Relaxed structures from a DFT study of Be on In's site in In2O3 (Ia-3)

They can include metastable forms, forms that only their symmetry keeps from distorting, and reference structures, such as a clean host or a free molecule. Many lattices were held, and may come from another functional. Learned potentials proposed many of the starting structures, and made any amorphous part.

A supercell with the defect (1 Be, 31 In and 48 O atoms, charge -1), relaxed in r2SCAN:
80
Lattice="0 10.157 0 0 0 -10.157 -10.157 0 0" pbc="T T T"
In -7.614 2.886 -10.155
In -5.081 5.065 -10.152
In -0.007 5.084 -10.135
In -2.538 7.28 -10.15
In -7.605 7.956 -10.148
O -6.504 1.336 -9.25
O -3.652 3.728 -9.183
O -8.721 6.398 -9.169
O -1.406 8.82 -9.199
O -3.703 0.946 -8.763
O -0.957 1.436 -8.835
O -9.182 3.653 -8.764
O -4.113 6.497 -8.814
O -6.027 8.731 -8.798
O -8.785 9.167 -8.767
O -6.419 4.099 -8.725
O -1.344 6.053 -8.719
In -5.072 2.496 -7.966
In -10.131 7.63 -7.962
In -7.258 0.03 -7.585
In -2.172 0 -7.615
In -7.967 5.023 -7.568
In -2.893 5.078 -7.606
In -5.077 7.612 -7.256
In -10.12 2.504 -7.233
O -8.915 0.879 -6.664
O -5.936 1.313 -6.512
O -1.334 4.108 -6.503
O -6.439 6.008 -6.489
O -3.712 9.169 -6.51
O -4.119 3.65 -6.42
O -9.193 6.469 -6.409
O -0.938 8.728 -6.419
O -1.43 1.346 -6.032
O -3.675 6.394 -6.026
O -6.502 8.758 -6.03
O -8.729 3.66 -5.877
In -5.1 0.018 -5.093
In -10.06 0.075 -5.11
In -2.565 2.881 -5.086
In -5.154 5.005 -5.088
In -0.031 5.088 -5.065
In -7.629 7.272 -5.061
In -2.527 7.975 -5.099
Be -8.021 2.818 -4.714
O -3.624 1.341 -4.122
O -6.744 3.618 -4.122
O -1.441 6.436 -4.094
O -8.719 8.875 -4.102
O -8.952 1.734 -3.873
O -1.026 3.669 -3.726
O -6.057 6.451 -3.732
O -4.081 8.705 -3.747
O -1.296 9.249 -3.689
O -3.827 4.096 -3.647
O -8.837 6.079 -3.636
O -6.237 0.809 -3.506
In -5.149 2.485 -2.911
In -0.014 7.665 -2.877
In -2.881 0.014 -2.566
In -7.897 0.057 -2.579
In -7.289 5.068 -2.53
In -2.23 5.077 -2.535
In -10.13 2.556 -2.235
In -5.078 7.618 -2.208
O -1.302 0.98 -1.469
O -6.048 3.653 -1.356
O -8.826 4.127 -1.392
O -3.743 6.044 -1.418
O -9.173 8.762 -1.364
O -6.42 9.142 -1.395
O -4.086 1.432 -1.344
O -0.971 6.513 -1.338
O -8.726 1.356 -1.021
O -1.417 3.747 -0.968
O -6.502 6.401 -0.965
O -3.634 8.814 -0.984
In -10.131 0.011 -0.007
In -2.526 2.188 -0.015
In -5.07 10.148 -0.011

A supercell with the defect (1 Be, 31 In and 48 O atoms, charge -1), relaxed in HSE06:
80
Lattice="0 10.157 0 0 0 -10.157 -10.157 0 0" pbc="T T T"
In -7.612 2.885 -10.153
In -5.082 5.066 -10.151
In -7.604 7.957 -10.15
In -0.01 5.087 -10.129
In -2.538 7.285 -10.149
O -6.5 1.336 -9.254
O -3.652 3.73 -9.178
O -8.721 6.4 -9.164
O -1.402 8.822 -9.196
O -3.697 0.951 -8.775
O -0.959 1.436 -8.838
O -9.173 3.657 -8.754
O -4.106 6.495 -8.815
O -6.03 8.729 -8.801
O -8.785 9.163 -8.775
O -6.417 4.093 -8.725
O -1.343 6.06 -8.717
In -5.066 2.495 -7.971
In -10.129 7.631 -7.963
In -7.255 0.027 -7.589
In -2.174 -0.001 -7.619
In -7.963 5.025 -7.567
In -2.891 5.076 -7.605
In -5.077 7.61 -7.258
In -10.115 2.499 -7.231
O -8.913 0.871 -6.663
O -5.908 1.284 -6.54
O -1.335 4.102 -6.499
O -6.437 6.005 -6.483
O -3.709 9.16 -6.512
O -4.115 3.651 -6.417
O -9.186 6.465 -6.408
O -0.943 8.725 -6.423
O -1.428 1.344 -6.041
O -3.676 6.395 -6.035
O -6.501 8.749 -6.035
O -8.738 3.663 -5.869
In -5.099 0.014 -5.094
In -10.06 0.069 -5.117
In -2.564 2.878 -5.085
In -5.15 5.008 -5.086
In -0.035 5.092 -5.064
In -7.63 7.272 -5.059
In -2.528 7.974 -5.101
Be -8.038 2.83 -4.697
O -3.623 1.34 -4.118
O -6.757 3.622 -4.106
O -1.444 6.439 -4.089
O -8.718 8.88 -4.096
O -8.963 1.739 -3.864
O -1.033 3.679 -3.723
O -6.065 6.447 -3.731
O -4.074 8.703 -3.748
O -1.295 9.247 -3.695
O -3.832 4.089 -3.647
O -8.842 6.088 -3.632
O -6.238 0.812 -3.512
In -5.152 2.483 -2.908
In -0.016 7.67 -2.873
In -2.877 0.016 -2.569
In -7.893 0.06 -2.577
In -7.295 5.069 -2.525
In -2.234 5.081 -2.535
In -10.131 2.563 -2.232
In -5.077 7.618 -2.211
O -1.301 0.99 -1.472
O -6.054 3.656 -1.354
O -8.828 4.125 -1.379
O -3.745 6.05 -1.417
O -9.168 8.769 -1.366
O -6.415 9.138 -1.394
O -4.079 1.432 -1.347
O -0.979 6.517 -1.336
O -8.726 1.358 -1.023
O -1.418 3.753 -0.971
O -6.502 6.402 -0.969
O -3.631 8.816 -0.992
In -10.131 0.014 -0.01
In -2.524 2.191 -0.018
In -5.067 10.148 -0.013

A supercell with the defect (1 Be, 31 In and 48 O atoms, charge -1), relaxed in PBEsol:
80
Lattice="0 10.157 0 0 0 -10.157 -10.157 0 0" pbc="T T T"
In -7.613 2.886 -10.154
In -5.082 5.064 -10.15
In -0.008 5.084 -10.133
In -2.538 7.279 -10.149
In -7.604 7.956 -10.148
O -6.502 1.334 -9.249
O -3.654 3.726 -9.18
O -8.72 6.399 -9.165
O -1.403 8.819 -9.198
O -3.702 0.947 -8.767
O -0.959 1.435 -8.834
O -9.181 3.653 -8.763
O -4.11 6.494 -8.813
O -6.029 8.733 -8.798
O -8.786 9.169 -8.768
O -6.419 4.094 -8.724
O -1.344 6.056 -8.719
In -5.071 2.493 -7.966
In -10.13 7.63 -7.963
In -7.256 0.031 -7.587
In -2.17 0 -7.617
In -7.968 5.022 -7.566
In -2.894 5.078 -7.604
In -5.077 7.612 -7.255
In -10.121 2.504 -7.231
O -8.908 0.883 -6.652
O -5.951 1.327 -6.503
O -1.334 4.105 -6.5
O -6.439 6.011 -6.486
O -3.714 9.169 -6.51
O -4.118 3.653 -6.42
O -9.19 6.466 -6.41
O -0.939 8.731 -6.42
O -1.429 1.346 -6.035
O -3.679 6.396 -6.026
O -6.502 8.762 -6.034
O -8.727 3.658 -5.88
In -5.1 0.021 -5.096
In -10.061 0.074 -5.109
In -2.565 2.883 -5.085
In -5.154 5.005 -5.086
In -0.028 5.087 -5.064
In -7.63 7.272 -5.061
In -2.527 7.976 -5.1
Be -8.014 2.798 -4.721
O -3.63 1.343 -4.121
O -6.741 3.616 -4.121
O -1.44 6.437 -4.091
O -8.721 8.872 -4.098
O -8.957 1.724 -3.872
O -1.025 3.673 -3.726
O -6.061 6.45 -3.732
O -4.08 8.709 -3.749
O -1.297 9.25 -3.693
O -3.825 4.093 -3.647
O -8.838 6.081 -3.636
O -6.247 0.816 -3.518
In -5.151 2.486 -2.913
In -0.015 7.666 -2.877
In -2.882 0.015 -2.568
In -7.9 0.056 -2.577
In -7.29 5.066 -2.531
In -2.228 5.078 -2.535
In -10.128 2.556 -2.235
In -5.077 7.617 -2.209
O -1.303 0.983 -1.47
O -6.05 3.655 -1.356
O -8.825 4.124 -1.387
O -3.743 6.045 -1.414
O -9.168 8.767 -1.365
O -6.419 9.141 -1.395
O -4.085 1.43 -1.347
O -0.973 6.511 -1.338
O -8.727 1.356 -1.02
O -1.415 3.746 -0.971
O -6.499 6.402 -0.968
O -3.633 8.813 -0.989
In -10.133 0.012 -0.009
In -2.525 2.188 -0.017
In -5.068 10.146 -0.014

A supercell with the defect (1 Be, 31 In and 48 O atoms, charge -1), relaxed in RPBE:
80
Lattice="0 10.157 0 0 0 -10.157 -10.157 0 0" pbc="T T T"
In -7.615 2.887 -10.155
In -5.082 5.063 -10.151
In -0.009 5.083 -10.136
In -2.539 7.279 -10.148
In -7.604 7.954 -10.144
O -6.515 1.326 -9.246
O -3.645 3.732 -9.182
O -8.709 6.39 -9.166
O -1.415 8.826 -9.199
O -0.956 1.448 -8.84
O -9.188 3.641 -8.776
O -4.116 6.507 -8.818
O -6.025 8.727 -8.8
O -8.789 9.173 -8.755
O -3.714 0.946 -8.745
O -6.414 4.098 -8.715
O -1.338 6.054 -8.707
In -5.083 2.491 -7.956
In -10.129 7.63 -7.961
In -7.259 0.039 -7.579
In -2.166 0.002 -7.612
In -7.971 5.014 -7.566
In -2.894 5.079 -7.605
In -5.078 7.612 -7.253
In -10.122 2.505 -7.231
O -8.914 0.884 -6.652
O -6.013 1.391 -6.452
O -1.323 4.11 -6.513
O -6.434 6.011 -6.502
O -3.725 9.182 -6.52
O -4.118 3.641 -6.419
O -9.194 6.472 -6.403
O -0.933 8.722 -6.409
O -1.44 1.341 -6.026
O -3.67 6.39 -6.019
O -6.514 8.772 -6.032
O -8.702 3.649 -5.889
In -5.108 0.032 -5.104
In -10.059 0.081 -5.097
In -2.564 2.887 -5.086
In -5.161 4.995 -5.093
In -0.019 5.078 -5.062
In -7.63 7.27 -5.062
In -2.528 7.977 -5.1
Be -7.989 2.777 -4.746
O -3.621 1.338 -4.129
O -6.734 3.604 -4.14
O -1.448 6.428 -4.097
O -8.712 8.869 -4.1
O -8.939 1.727 -3.888
O -4.089 8.7 -3.758
O -1.018 3.656 -3.733
O -6.056 6.454 -3.741
O -1.292 9.255 -3.682
O -3.827 4.1 -3.638
O -8.841 6.069 -3.625
O -6.245 0.81 -3.511
In -5.149 2.485 -2.919
In -0.016 7.661 -2.879
In -2.886 0.014 -2.568
In -7.901 0.05 -2.576
In -7.284 5.057 -2.538
In -2.228 5.076 -2.536
In -10.121 2.549 -2.243
In -5.079 7.616 -2.211
O -1.296 0.978 -1.483
O -6.045 3.641 -1.354
O -8.831 4.126 -1.403
O -3.749 6.043 -1.425
O -9.173 8.751 -1.357
O -6.416 9.142 -1.402
O -4.089 1.443 -1.34
O -0.97 6.521 -1.332
O -8.716 1.349 -1.017
O -1.424 3.75 -0.972
O -6.512 6.393 -0.967
O -3.623 8.82 -0.986
In -10.133 0.011 -0.008
In -2.527 2.19 -0.015
In -5.068 10.147 -0.012
